First-principles data

Compound & Symmetry & Functional & Result \\
\hline
KBeScS$_{3}$ & Cmcm & r2SCAN & magnitude of e²qQ/h at the Be site 0.414 MHz; highest nuclear quadrupole resonance frequency of beryllium 0.215 MHz; principal EFG component V$_{zz}$ at the Sc site 2.33 ×10²¹ V/m²; asymmetry parameter η of the Sc EFG tensor 0.07; magnitude of e²qQ/h at the Sc site 12.4 MHz; highest nuclear quadrupole resonance frequency of scandium 2.65 MHz \\
Mg6Ni16Ge7 & Fm-3m & r2SCAN & average Bader volume per Mg atom 6.1 Å3; average Bader volume per Ni atom 14.3 Å3; average Bader volume per Ge atom 15.5 Å3 \\